Computed values

hexagonal ordered Ta0.5Nb0.5N in P-6m2, No. 187, (11-20)-oriented surface, 4.4 Å film by DFT-PBE -> work function 4.06 eV
zirconium pentatelluride, 2D sheet by DFT-PBEsol (remark: doubtful) -> work function 4.47 eV
Sn2Ge2H, 2D sheet by DFT (LDA) -> work function 4.44 eV
rhombohedral CoFeSi4 in R-3m, No. 166, (11-20)-oriented surface, 5.7 Å film by DFT-PBE (remark: doubtful) -> work function 4.80 eV
trigonal ZrHfCN in P3m1, No. 156, (11-20)-oriented surface, 4.8 Å film by DFT-PBE -> work function 3.41 eV
tetragonal MnBaGe in P4/nmm, No. 129, (100)-oriented surface, 3.9 Å film by DFT-PBE (remark: doubtful: this method may have relaxed the cell to another structure than the given one) -> work function 3.56 eV
B2 cobalt aluminide in Pm-3m, No. 221, (110)-oriented surface, 5.9 Å film by DFT-PBE -> work function 4.83 eV
tetragonal Al4ZnPd in I422, No. 97, (100)-oriented surface, 9.3 Å film by DFT-r2SCAN -> work function 4.13 eV
cubic AlZnPdSc in F-43m, No. 216, (110)-oriented surface, 4.5 Å film by DFT (LDA) -> work function 3.66 eV
inverse Heusler CoMn2Si, (110)-oriented surface, 4.0 Å film by DFT (LDA) -> work function 3.96 eV
orthorhombic PdPtSi2 in Pmn2_1, No. 31, (100)-oriented surface, 3.5 Å film by rev-vdW-DF2 -> work function 5.02 eV
tetragonal SnCuO2 in I4mm, No. 107, (100)-oriented surface, 3.8 Å film by DFT-PBEsol -> work function 4.78 eV